Simulation summary

Within r²SCAN with half a core hole, an O atom (of a hydroxyl; neighbours Ga at 1.88 Å (which has 4 O), Zn at 2.09 Å (4 O), Zn at 2.12 Å (5 O); H at 0.976 Å; 0.98 Å from the defect) at interstitial H (charge +1; as a hydroxyl; nearest metals Ga at 2.3 Å, Zn at 2.6 Å, Zn at 2.7 Å, Ga at 2.9 Å and In at 3.1 Å) in amorphous InGaZnO4 of low density (5.53 g/cm³) (1 eV broadening, energy scale calibrated to ZnO's measured peak) (remark: not checked against measurements; a learned potential made the glass) is found to have a peak cross-section of the O K-edge absorption (the only peak) of 1.91 Mb.

vacancy-compensated Dy-doped Pca2₁ Hf<sub>0.5</sub>Zr<sub>0.5</sub>O<sub>2</sub>, Dy on 6.25% of cation sites and vacancies on 1.56% of O sites (zero pressure, one Hf<sub>15</sub>Zr<sub>15</sub>Dy<sub>2</sub>O<sub>63</sub> SQS) was studied in r2SCAN meta-GGA (remark: not checked against measurements), where its Hill bulk modulus equals 207 GPa and its Hill shear modulus equals 102 GPa.

Within rev-vdW-DF2, NH<sub>2</sub> adsorbate on Al<sub>3</sub>Ta(110), Al-terminated is found to have a net Bader charge on the adsorbate of -0.89 e, a work function change on adsorption (one adsorbate per 1.4 nm²) of -0.25 eV and a highest harmonic wavenumber of the adsorbate of 3402 cm-1.

the gas-phase reaction AsMeCl2 → AsCl2 + Me was studied in ωB97M-V//PBE0-D3(BJ), where its bond dissociation enthalpy at 298 K equals 262.9 kJ/mol, its Gibbs energy of reaction at 298 K and 1 bar equals 216 kJ/mol, its Gibbs energy of reaction at 500 K and 1 bar equals 184 kJ/mol and its Gibbs energy of reaction at 700 K and 1 bar equals 153 kJ/mol.

Si–O bond cleavage in the low-k organosilicate cluster model Si(CH<sub>3</sub>)<sub>3</sub>–OSiH<sub>3</sub> by HF with H<sub>3</sub>PO<sub>4</sub> in aqueous solution (direct reaction with 1 M pre-associated etchant without forming an adduct, 3 extra explicit solvent waters) was studied in ωB97M-V/SMD//B3LYP-D4 (remark: this method missed its lab check), where its gas-phase electronic part of the Gibbs energy barrier at 25 °C equals 42.2 kJ/mol, its continuum solvation part of the Gibbs energy barrier at 25 °C equals -5.3 kJ/mol, its zero-point part of the Gibbs energy barrier at 25 °C equals 5.0 kJ/mol, its thermal enthalpy part of the Gibbs energy barrier at 25 °C equals -2.0 kJ/mol and its entropic (-TΔS) part of the Gibbs energy barrier at 25 °C equals 59.7 kJ/mol.

a t-ZrO<sub>2</sub> (101) slab in vacuum (P42/nmc, 5 cation layers) (Miller indices referred to a 3.6 × 3.6 × 5.2 Å cell, under +3% biaxial strain, clean surfaces) was studied in r²SCAN+rVV10 (remark: not checked against measurements; it may have no barrier to the lower form; only metastable), where its effective coordination number in cation layer 1 (counted from the surface, mean of both faces) equals 5.4, its effective coordination number in cation layer 2 (counted from the surface, mean of both faces) equals 6.4 and its effective coordination number in cation layer 3 (counted from the surface, mean of both faces) equals 6.3.

Te_S in free-standing monolayer 1T-SnS<sub>2</sub> was studied in r²SCAN+rVV10 (remark: a lower bound, as the guest's own compounds aren't counted; not checked against measurements), where its formation energy when neutral (Sn-rich, with Te from solid Te) equals 0.11 eV and its formation energy when neutral (S-rich, with Te from solid Te) equals 0.80 eV.

Within rev-vdW-DF2, CHCHCHCHC adsorbed on Ru/Si-terminated CsCl-type RuSi(110) (remark: the surface itself rearranges) is found to have a net Bader charge on the adsorbate of -1.84 e, a work function change on adsorption (one adsorbate per 0.97 nm²) of -0.49 eV and a highest harmonic wavenumber of the adsorbate of 3067 cm-1.

an individual Mo ad-atom on Mo(110) whose topmost layer has one in four atoms replaced by Mn was studied in RPBE (remark: not checked against measurements; the added element's arrangement is assumed), where its hopping diffusion barrier in the easiest direction equals 0.698 eV and its barrier for exchange with a surface atom equals 1.666 eV.

Within r2SCAN meta-GGA, the Mo interstitial in baddeleyite-type HfO<sub>2</sub> (spin state with total moment 1 μB for defect charge +1 and 0 μB for defect charge 0) (remark: the spin is unsure) is found to have a mass-weighted displacement ΔQ between the charge states (+1/0) of 2.53 amu^½ Å and a largest displacement of an atom between the charge states (+1/0) of 0.14 Å.

The band of the symmetric C-H stretch of CH2 bonded to C and N (one mode per cell) at the reacting site after the step Hf(NEtMe)4 → Hf(NEtMe)3* + NEtMe* on bare β-Si3N4(0001) (1.5 nm² cell) was studied in rev-vdW-DF2 (remark: the product may have lower forms), where its mean length of the stretching bonds equals 1.116 Å.

Within PBEsol ΔSCF on r²SCAN+rVV10 geometries, a surface Si atom (bonded to 3 O, and to C of the adsorbate; 1.7 Å below the adsorbate-free surface's top heavy atom) beside reacted GaMe (split into GaHO (with OH from the slab, with no bond to the surface) and CH3 (on Si)) on hydroxylated α-cristobalite SiO<sub>2</sub>(101) (single silanols, 4.9 OH/nm²) (adsorption density 0.61 nm⁻²) (remark: its lab check passed, but had no case like this; other products may be lower) is found to have a core-level Si 2p3/2 binding energy (from the vacuum level of the adsorbate-free surface, calibrated to one measured line) of 107.70 eV and a core-level Si 2p3/2 binding-energy shift (relative to the substrate's own line) of -0.70 eV.

Within r²SCAN + transition-state theory with r²SCAN vibrations, PdAl (P2<sub>1</sub>3, #198) (exactly stoichiometric) (remark: this method missed its lab check on diffusion in compounds) is found to have a Arrhenius activation energy at 300 °C of the net-transport (not tracer) diffusivity of Pd of 3.64 eV, a log10 of the net-transport (not tracer) diffusivity of Pd in cm²/s at 100 °C of -49.2, a log10 of the net-transport (not tracer) diffusivity of Pd in cm²/s at 300 °C of -32.1, a log10 of the net-transport (not tracer) diffusivity of Pd in cm²/s at 400 °C of -27.3, a prefactor of the net-transport (not tracer) diffusivity of Pd of 0.8 cm²/s and an activation volume of the net-transport (not tracer) diffusivity of Pd of 1.12 atomic volumes.

Within ωB97M-V//ωB97X-D3(BJ), gaseous SiH2(CH2Ph) (name: (benzyl)dihydridosilicon) (remark: not checked against measurements) is found to have an adiabatic electron affinity of 1.54 eV.

the gas-phase dissociation SnF(dmamp) → SnF + dmamp (dmamp: 1-dimethylamino-2-methyl-2-propoxo) was studied in ωB97M-V//ωB97X-D3(BJ) (remark: not checked against measurements), where its bond dissociation energy at 0 K equals 4.33 eV.

Within LC-ωPBE-D3(BJ)/SMD//B3LYP-D4 with no outer waters, the aqueous conversion of [Ce(C3H2O4)(H2O)8]⁺ (tricapped trigonal prismatic, doublet, ligand bound by 1 carboxyl O) to [Ce(C3H2O4)(H2O)5]⁺ (capped trigonal prismatic, doublet, ligand bound by 2 carboxyl O) (balanced by liquid water; ligand, in any protonation state: malonate) (remark: not checked against measurements) is found to have a standard Gibbs energy change at 25 °C of -21.0 kJ/mol.